Within r²SCAN, Hf2N [R-3m] (remark: doubtful) is found to have a Drude plasma energy (in the basal plane) of 4.564 eV.